Calculated properties

When a Si_{In} center in InSc2N3 (P-3m1) (in-plane biaxial strain of +3%, (0001) orientation (pseudocubic {111}), 1-in-4 substitution) is calculated with DFT-LDA, the substitution energy is 0.0 eV.

We ran DFT-LDA on a sheet of TiSnS4 (P2/m) (2 layers) and found that its work function is 6.5 eV.

We ran DFT (PBEsol) on an Al_{Si} center in willemite-II silicon nitride (I-43d) (1-in-24 replacement) and found that its lattice constant a is 6.471 Å, its mean distance from the doped site to its 4 nearest neighbours is 1.855 Å and its change in volume per atom is 0.748 %.

We ran DFT-LDA on the (10-10) facet of aluminum nitride (10.8 Å thick film) and found that its surface energy is 2.5 J/m².

We ran DFT (PBE) on a neutral O_{i} center in rock-salt sodium bromide (Fm-3m) (32-atom host supercell) and found that its largest shift of a host atom is 0.682 Å.

When a neutral V_{Si} center (9-fold site) in ReHfSi (P31m) (27-atom host supercell) is calculated with optB88-vdW, the density of states within about 0.4 eV of the Fermi level is 0.451 states/eV per atom.

When the (001) facet of barium monosilicide (Cmcm) (12.5 Å thick film) is calculated with DFT (PBE), the mean distance to the nearest neighbour is 2.903 Å, the distance between the film's outermost nuclei is 11.06 Å and the shortest distance between two atoms is 2.389 Å.

When P substituting for S (3-fold site) in a sheet of Bi2S3 (4.76% P) is calculated with DFT (PBEsol), the height between the outermost atoms is 6.730 Å, the mean distance from the doped site to its 3 nearest neighbours is 2.699 Å and the change in area per atom is -0.246 %.

When the (100) surface of Cu2TlSe2 (I4/mmm) (7.6 Å film) is calculated with WC (remark: doubtful: it includes the strain energy of another functional's geometry), the surface energy is 0.4 J/m².

We ran DFT (PBE) on the (100) facet of Rh2LaAs2 (P4/nmm) (4.3 Å thick film) and found that its mean distance to the nearest neighbour is 2.554 Å, its distance between the film's outermost nuclei is 2.561 Å and its shortest distance between two atoms is 2.458 Å.

We ran DFT (PBE) on a Sb_{Ge} center in a sheet of Al2GeI2 (1-in-7 replacement) and found that its work function is 4.6 eV.

When a neutral Li_{i} center in Sn2Ge7Si (Cm) (30-atom host supercell, chemical potentials taken from the elemental phases) is calculated with DFT (PBE) (remark: doubtful), the formation energy is -0.1 eV.

We ran r2SCAN+SOC on the (111) facet of Sn2Au (Fm-3m) (7.7 Å thick film) and found that its work function is 4.1 eV.

We ran DFT (PBE) on N substituting for C in Sn2CGe (P-4m2) (25% N) and found that its lattice constant a is 3.997 Å, its lattice constant c is 5.678 Å, its mean distance from the doped site to its 4 nearest neighbours is 2.333 Å and its change in volume per atom is 0.336 %.

When a Zr_{Hf} center in TiHfH4 (R-3m) (25% Zr-doped) is calculated with WC, the density of states within about 0.4 eV of the Fermi level is 0.396 states/eV per atom.

When NiZr2 (I4/mcm) is calculated with r2SCAN meta-GGA, the density of states within about 0.4 eV of the Fermi level is 0.948 states/eV per atom.

We ran vdW-DF-C09 on Hf3CN2 (P-3m1) and found that its density of states within about 0.4 eV of the Fermi level is 0.277 states/eV per atom.

We ran DFT (PBE) on a neutral H_{i} center in Co6TaTi (P4/mmm) (32-atom host supercell, chemical potentials taken from the elemental phases) (remark: doubtful: it includes the strain energy of another functional's geometry) and found that its formation energy is -0.2 eV.

When a neutral Si vacancy (site 7 of 10) in GeSi5 (P3m1) (36-atom cell) is calculated with DFT (PBEsol), the theoretical gap between filled and empty levels is 0.000 eV.

When scandium aluminate (R3c) is calculated with DFT (PBE), the lattice constant a is 5.111 Å and the lattice constant c is 13.32 Å.

When the (010) surface of NbW (Cmmm) (6.7 Å film) is calculated with r2SCAN meta-GGA (remark: doubtful: it includes the strain energy of another functional's geometry), the surface energy is 2.8 J/m².

When a 2D form of Sc3BiSe2TeS3 is calculated with MACE-MPA-0 (machine-learned potential), the formation energy is -1.3 eV per atom.

When a sheet of Sb2SSeTe (R3m) (1 layer) is calculated with MACE-MPA-0+D3(BJ) (machine-learned potential), the cleavage energy is 0.5 J/m².

We ran DFT (PBE) on the (10-10) surface of HgS (P63mc) (7.4 Å film) and found that its electron affinity is 5.1 eV.

We ran DFT (PBEsol) on Al4GaInN6 (Cm) and found that its energy of mixing from GaAl2N3 and InAl2N3 in the Cm structure is 14.62 meV/atom.

When a neutral Si vacancy (site 7 of 9) in Si9Ge3N16 (P1) (28-atom cell) is calculated with DFT (PBEsol) (remark: doubtful: the moment doesn't fit the electron count, so bands are partly filled on this k-mesh), the net spin moment of the cell is 3.598 μB and the largest spin moment on one atom is 0.547 μB.

When palladium is calculated with r2SCAN meta-GGA, the density of states within about 0.2 eV of the Fermi level is 2.045 states/eV per atom and the mean Fermi velocity is 2.923 10⁵ m/s.

When a (001) film of Fe2NiO3 (about 13 Å thick) is calculated with DFT (PBEsol), the work function is 4.0 eV.

We ran PBEsol+U on the (001) facet of Ir2TiWO8 (Immm) (9.8 Å thick film) and found that its work function is 5.2 eV.

When NiRuSi4 (P4/mmm) is calculated with r2SCAN+rVV10, the theoretical band gap is 0.0 eV.

When a film with its surfaces parallel to the (110) planes of aluminum (~10 Å thick, outermost Al replaced by Cu) is calculated with DFT (PBEsol), the work function is 4.3 eV.

When Ag3NaC2O6 (P-3m1) is calculated with DFT (PBE), the mean electron effective mass is 0.49 electron masses.